Calculated properties

bulk GaAs (F-43m) in which 3.7% of the arsenic sites are occupied by carbon (impurity density 8.1×10²⁰ cm⁻³), periodic neutral impurities, r2SCAN lattice of the undoped host, spin-orbit coupling neglected
functional: TASK on r2SCAN geometries
remark: not checked against measurements
distance of the Fermi level below the top of the valence band when as many holes are added to the undoped host's rigid bands: 0.263 eV
D(EF) for rigid bands of the pure host at matched hole density: 4.9e+21 per eV per cm³

bulk InP (F-43m) in which 1.56% of the indium sites are occupied by beryllium (impurity density 3.1×10²⁰ cm⁻³), regular array of uncharged dopant atoms, r2SCAN+rVV10-optimized cell of the undoped host, spin-orbit effects omitted
functional: TASK on r2SCAN geometries
remark: not checked against measurements
valence band maximum relative to the Fermi level in the undoped crystal with the same hole density and a uniform neutralising background: 0.116 eV

bulk SiGe (F-43m) in which 1.56% of the silicon sites are occupied by aluminum (impurity density 3.7×10²⁰ cm⁻³), ordered alloy phase, periodic dopants in the neutral charge state, undoped r2SCAN lattice vectors, spin-orbit effects omitted
functional: LAK on r2SCAN geometries
remark: not checked against measurements
E_VBM − EF: 0.180 eV
depth of the Fermi level below the CBM: 1.250 eV

heavily doped Ge (Fd-3m) with Ga substituting for 1.56% of the host atoms (6.8×10²⁰ cm⁻³), neutral dopants on a regular lattice, r2SCAN cell of the dopant-free crystal, SOC off, L valley used for the CBM
functional: HSE06 on r2SCAN geometries
remark: not checked against measurements
E_VBM − EF: 0.321 eV
depth of the Fermi level below the CBM: 1.007 eV

Mg-substituted GaAs (F-43m, Ga-site dopant fraction 6.25%, dopant concentration 1.4×10²¹ cm⁻³), periodic neutral impurities, r2SCAN lattice of the undoped host, spin-orbit coupling neglected
functional: LAK on r2SCAN geometries
remark: not checked against measurements
distance of the Fermi level below the top of the valence band when as many holes are added to the undoped host's rigid bands: 0.342 eV
D(EF) for rigid bands of the pure host at matched hole density: 6.5e+21 per eV per cm³

boron-doped 4H-SiC (P6_3mc) containing 1.0×10²¹ cm⁻³ of substitutional B_Si (2.08% of that sublattice), charge-neutral periodic doping, hexagonal site bonded to 4 carbon atoms, cell fixed to the undoped r2SCAN lattice, dopant site symmetry 3m, no spin-orbit interaction
functional: LAK on r2SCAN geometries
remark: not checked against measurements; another form is close in energy, and other methods may prefer it
distance of the Fermi level below the top of the valence band when as many holes are added to the undoped host's rigid bands: 0.165 eV
D(EF) for rigid bands of the pure host at matched hole density: 9.2e+21 per eV per cm³

bulk InAs (F-43m) in which 3.12% of the indium sites are occupied by magnesium (impurity density 5.6×10²⁰ cm⁻³), regular array of uncharged dopant atoms, r2SCAN+rVV10-optimized cell of the undoped host, spin-orbit effects omitted
functional: r²SCAN
remark: not checked against measurements
valence band maximum relative to the Fermi level in the undoped crystal with the same hole density and a uniform neutralising background: 0.181 eV

2H-WS2:Ta (P63/mmc, [Ta] = 5.7×10²⁰ cm⁻³, 3.12% of W sites), bulk layered material, ordered neutral dopants, lattice constants fixed at pristine r2SCAN+rVV10 values, SOC neglected
functional: LAK on r2SCAN+rVV10 geometries
remark: not checked against measurements
valence band maximum relative to the Fermi level in the undoped crystal with the same hole density and a uniform neutralising background: 0.368 eV

SiGe (F-43m) with B on 3.12% of the Ge sites (7.3×10²⁰ cm⁻³), ordered alloy, periodic array of neutral dopants, at the undoped r2SCAN lattice, no spin-orbit coupling
functional: r²SCAN
remark: not checked against measurements
valence band maximum relative to the Fermi level in the undoped crystal with the same hole density and a uniform neutralising background: 0.295 eV

SiGe (F-43m) with Tl on 1.56% of the Ge sites (3.7×10²⁰ cm⁻³), ordered alloy, periodic array of neutral dopants, at the undoped r2SCAN lattice, no spin-orbit coupling
functional: LAK on r2SCAN geometries
remark: not checked against measurements
distance of the Fermi level below the top of the valence band when as many holes are added to the undoped host's rigid bands: 0.187 eV
D(EF) for rigid bands of the pure host at matched hole density: 3.1e+21 per eV per cm³

Si (Fd-3m) with Al on 1.56% of the Si sites (7.7×10²⁰ cm⁻³), periodic array of neutral dopants, at the undoped r2SCAN lattice, no spin-orbit coupling
functional: r²SCAN
remark: not checked against measurements
valence band maximum relative to the Fermi level in the undoped crystal with the same hole density and a uniform neutralising background: 0.257 eV

In-substituted Si3Ge (P-4m2, 2.08% of Ge atoms replaced, dopant density 2.5×10²⁰ cm⁻³), ordered alloy phase, periodic dopants in the neutral charge state, undoped r2SCAN lattice vectors, spin-orbit effects omitted
functional: LAK on r2SCAN geometries
remark: not checked against measurements
valence band maximum relative to the Fermi level in the undoped crystal with the same hole density and a uniform neutralising background: 0.143 eV

SiGe (F-43m) with Ga on 3.12% of the Ge sites (7.3×10²⁰ cm⁻³), ordered alloy, periodic array of neutral dopants, at the undoped r2SCAN lattice, no spin-orbit coupling
functional: LAK on r2SCAN geometries
remark: not checked against measurements
E_VBM − EF: 0.281 eV
depth of the Fermi level below the CBM: 1.341 eV

hexagonal WS2 (2H, P63/mmc) with 6.25% P occupancy of the S site (2.3×10²¹ P atoms/cm³), bulk layered material, ordered neutral dopants, lattice constants fixed at pristine r2SCAN+rVV10 values, SOC neglected
functional: HSE06 on r2SCAN+rVV10 geometries
remark: not checked against measurements
distance of the Fermi level below the top of the valence band when as many holes are added to the undoped host's rigid bands: 0.745 eV
D(EF) for rigid bands of the pure host at matched hole density: 9.6e+21 per eV per cm³

2H-MoS2:V (P63/mmc, [V] = 3.7×10²⁰ cm⁻³, 2% of Mo sites), bulk layered material, ordered neutral dopants, lattice constants fixed at pristine r2SCAN+rVV10 values, SOC neglected
functional: TASK on r2SCAN+rVV10 geometries
remark: not checked against measurements
valence band maximum relative to the Fermi level in the undoped crystal with the same hole density and a uniform neutralising background: 0.252 eV

SiC (polytype 4H, P63mc) with 3.8×10²⁰ cm⁻³ of Ga impurities at 0.781% occupancy of the Si sublattice, charge-neutral periodic doping, hexagonal site bonded to 4 carbon atoms, cell fixed to the undoped r2SCAN lattice, dopant site symmetry 3m, no spin-orbit interaction
functional: r²SCAN
remark: not checked against measurements; another form is close in energy, and other methods may prefer it
valence band maximum relative to the Fermi level in the undoped crystal with the same hole density and a uniform neutralising background: 0.085 eV

Al-substituted SiGe (F-43m, Si-site dopant fraction 6.25%, dopant concentration 1.5×10²¹ cm⁻³), ordered alloy phase, periodic dopants in the neutral charge state, undoped r2SCAN lattice vectors, spin-orbit effects omitted
functional: r²SCAN
remark: not checked against measurements
valence band maximum relative to the Fermi level in the undoped crystal with the same hole density and a uniform neutralising background: 0.448 eV

Mg-substituted InAs (F-43m, In-site dopant fraction 6.25%, dopant concentration 1.1×10²¹ cm⁻³), regular array of uncharged dopant atoms, r2SCAN+rVV10-optimized cell of the undoped host, spin-orbit effects omitted
functional: r²SCAN
remark: not checked against measurements
valence band maximum relative to the Fermi level in the undoped crystal with the same hole density and a uniform neutralising background: 0.280 eV

bulk InAs (F-43m) in which 3.7% of the indium sites are occupied by beryllium (impurity density 6.6×10²⁰ cm⁻³), regular array of uncharged dopant atoms, r2SCAN+rVV10-optimized cell of the undoped host, spin-orbit effects omitted
functional: TASK on r2SCAN geometries
remark: not checked against measurements
distance of the Fermi level below the top of the valence band when as many holes are added to the undoped host's rigid bands: 0.210 eV
D(EF) for rigid bands of the pure host at matched hole density: 4.9e+21 per eV per cm³

InP (F-43m) with Cd on 6.25% of the In sites (1.2×10²¹ cm⁻³), periodic array of neutral dopants, at the undoped r2SCAN+rVV10 lattice, no spin-orbit coupling
functional: HSE06 on r2SCAN geometries
remark: not checked against measurements
E_VBM − EF: 0.266 eV
depth of the Fermi level below the CBM: 1.623 eV

bulk InAs (F-43m) in which 1.56% of the indium sites are occupied by zinc (impurity density 2.8×10²⁰ cm⁻³), regular array of uncharged dopant atoms, r2SCAN+rVV10-optimized cell of the undoped host, spin-orbit effects omitted
functional: LAK on r2SCAN geometries
remark: not checked against measurements
valence band maximum relative to the Fermi level in the undoped crystal with the same hole density and a uniform neutralising background: 0.111 eV

B-substituted Si3Ge (P-4m2, 0.694% of Si atoms replaced, dopant density 2.5×10²⁰ cm⁻³), ordered alloy, periodic array of neutral dopants, site beside 4 Si, at the undoped r2SCAN lattice, site symmetry -42m, no spin-orbit coupling
functional: r²SCAN
remark: not checked against measurements; another form is close in energy, and other methods may prefer it
distance of the Fermi level below the top of the valence band when as many holes are added to the undoped host's rigid bands: 0.147 eV
D(EF) for rigid bands of the pure host at matched hole density: 2.9e+21 per eV per cm³

bulk InAs (F-43m) in which 3.7% of the indium sites are occupied by zinc (impurity density 6.6×10²⁰ cm⁻³), regular array of uncharged dopant atoms, r2SCAN+rVV10-optimized cell of the undoped host, spin-orbit effects omitted
functional: TASK on r2SCAN geometries
remark: not checked against measurements
distance of the Fermi level below the top of the valence band when as many holes are added to the undoped host's rigid bands: 0.210 eV
D(EF) for rigid bands of the pure host at matched hole density: 4.9e+21 per eV per cm³

bulk GaAs (F-43m) in which 3.12% of the gallium sites are occupied by beryllium (impurity density 6.9×10²⁰ cm⁻³), periodic neutral impurities, r2SCAN lattice of the undoped host, spin-orbit coupling neglected
functional: TASK on r2SCAN geometries
remark: not checked against measurements
distance of the Fermi level below the top of the valence band when as many holes are added to the undoped host's rigid bands: 0.236 eV
D(EF) for rigid bands of the pure host at matched hole density: 4.6e+21 per eV per cm³

SiC (polytype 4H, P63mc) with 7.6×10²⁰ cm⁻³ of B impurities at 1.56% occupancy of the Si sublattice, charge-neutral periodic doping, hexagonal site bonded to 4 carbon atoms, cell fixed to the undoped r2SCAN lattice, dopant site symmetry 3m, no spin-orbit interaction
functional: r²SCAN
remark: not checked against measurements; another form is close in energy, and other methods may prefer it
E_VBM − EF: 0.128 eV
depth of the Fermi level below the CBM: 2.698 eV

2H-MoSe2:V (P63/mmc, [V] = 3.2×10²⁰ cm⁻³, 2% of Mo sites), bulk layered material, ordered neutral dopants, lattice constants fixed at pristine r2SCAN+rVV10 values, SOC neglected
functional: LAK on r2SCAN+rVV10 geometries
remark: not checked against measurements
E_VBM − EF: 0.155 eV
depth of the Fermi level below the CBM: 1.187 eV

bulk InP (F-43m) in which 3.7% of the phosphorus sites are occupied by carbon (impurity density 7.3×10²⁰ cm⁻³), regular array of uncharged dopant atoms, r2SCAN+rVV10-optimized cell of the undoped host, spin-orbit effects omitted
functional: TASK on r2SCAN geometries
remark: not checked against measurements
E_VBM − EF: 0.196 eV
depth of the Fermi level below the CBM: 1.810 eV

2H-MoS2:Nb (P63/mmc, [Nb] = 3.7×10²⁰ cm⁻³, 2% of Mo sites), bulk layered material, ordered neutral dopants, lattice constants fixed at pristine r2SCAN+rVV10 values, SOC neglected
functional: TASK on r2SCAN+rVV10 geometries
remark: not checked against measurements
distance of the Fermi level below the top of the valence band when as many holes are added to the undoped host's rigid bands: 0.252 eV
D(EF) for rigid bands of the pure host at matched hole density: 2.2e+21 per eV per cm³

hexagonal MoTe2 (2H, P63/mmc) with 12.5% Nb occupancy of the Mo site (1.6×10²¹ Nb atoms/cm³), bulk layered material, ordered neutral dopants, lattice constants fixed at pristine r2SCAN+rVV10 values, SOC neglected
functional: r2SCAN on r2SCAN+rVV10 geometries
remark: not checked against measurements; the sampled k-points may miss some valleys
valence band maximum relative to the Fermi level in the undoped crystal with the same hole density and a uniform neutralising background: 0.228 eV

heavily doped Si (Fd-3m) with In substituting for 1.85% of the host atoms (9.2×10²⁰ cm⁻³), periodic neutral impurities, r2SCAN lattice of the undoped host, spin-orbit coupling neglected
functional: r²SCAN
remark: not checked against measurements
valence band maximum relative to the Fermi level in the undoped crystal with the same hole density and a uniform neutralising background: 0.286 eV

SiGe (F-43m) with Al on 0.926% of the Ge sites (2.2×10²⁰ cm⁻³), ordered alloy, periodic array of neutral dopants, at the undoped r2SCAN lattice, no spin-orbit coupling
functional: LAK on r2SCAN geometries
remark: not checked against measurements
valence band maximum relative to the Fermi level in the undoped crystal with the same hole density and a uniform neutralising background: 0.134 eV

hexagonal MoS2 (2H, P63/mmc) with 12.5% V occupancy of the Mo site (2.3×10²¹ V atoms/cm³), bulk layered material, ordered neutral dopants, lattice constants fixed at pristine r2SCAN+rVV10 values, SOC neglected
functional: r2SCAN on r2SCAN+rVV10 geometries
remark: not checked against measurements
valence band maximum relative to the Fermi level in the undoped crystal with the same hole density and a uniform neutralising background: 0.700 eV